DFT results

ZnGaSbTe (R3m) / r²SCAN+rVV10 / formation energy -0.34 eV/atom
PmNiSi3 (I4mm) / r2SCAN meta-GGA / formation energy -0.64 eV/atom
DyIr6B4 (P6/mmm) / r2SCAN meta-GGA / formation energy -0.54 eV/atom
In4SeS5 (P3m1) / r²SCAN+rVV10 / formation energy -0.73 eV/atom
YSc2Te (Cmcm) / r2SCAN meta-GGA / formation energy -0.73 eV/atom
NbMo3 (Fm-3m) / r2SCAN meta-GGA / formation energy -0.09 eV/atom
Mg18Hg17GeS36 (C2) / r²SCANh / formation energy -0.94 eV/atom
Sc2AsS (R-3m) / r2SCAN meta-GGA / formation energy -1.87 eV/atom
Hf2GaSi (P21/m) / r2SCAN meta-GGA / formation energy -0.76 eV/atom
In4GeAs2S (I-4) / r²SCAN+rVV10 / formation energy -0.33 eV/atom
LaFe2Al10 (Cmcm) / r2SCAN meta-GGA / formation energy -0.29 eV/atom
Ba23Sr8LaO32 (P4/mmm) / r²SCAN0 / formation energy -2.78 eV/atom
rhombohedral K2Sn2O3 (R-3m) / r2SCAN meta-GGA / formation energy -1.58 eV/atom
Rb2W2O7 (P2_1/c) / HSE06 hybrid DFT / formation energy -2.19 eV/atom
Fe5Al2Si (I4/mmm) / r2SCAN meta-GGA / formation energy -0.19 eV/atom
Sc16Cu32Ga15As (Im-3m) / DFT (PBEsol) / formation energy -0.41 eV/atom
Ti3Ta2MoB4 (Amm2) / r2SCAN meta-GGA / formation energy -0.71 eV/atom
ScRhZn (Cmcm) / r2SCAN meta-GGA / formation energy -0.75 eV/atom
Mn2Fe3Al4 (C2/m) / r2SCAN meta-GGA / formation energy -0.17 eV/atom
Bi12Sc11AlO48 (C2) / r²SCANh / formation energy -2.10 eV/atom
LaPd2Al10 (Fmmm) / MS2 / formation energy -0.44 eV/atom
Sr2SnSe4 (Ama2) / r²SCAN+rVV10 / formation energy -1.54 eV/atom
NaSn(HPO4)F (Pnma) / r²SCAN+rVV10 / formation energy -2.16 eV/atom
MgAg3Sn (Cmcm) / r²SCAN+rVV10 / formation energy -0.07 eV/atom
Ca7GaNb8F48 (P-1) / r2SCAN meta-GGA / formation energy -3.53 eV/atom
Cu12Nb4Te15Se (R3m) / HSEsol / formation energy -0.41 eV/atom
YPt2Al2 (I4/mmm) / r2SCAN meta-GGA / formation energy -1.21 eV/atom
fcc Th, no spin / r2SCAN meta-GGA / formation energy 0.00 eV/atom
KNdTe2 (R-3m) / r²SCAN+rVV10 / formation energy -1.68 eV/atom
ε-MoO3 / r²SCAN+rVV10 / formation energy -2.07 eV/atom; vs measured: MoO3 (phase not stated): formation enthalpy -745.6 kJ/mol, or -1.9319 eV/atom (298 K, nonstoichiometric compound)
Pb4SeS3 (R-3m) / r²SCAN+rVV10 / formation energy -0.67 eV/atom
MnCuZn6 (P4/mmm) / r2SCAN meta-GGA / formation energy -0.07 eV/atom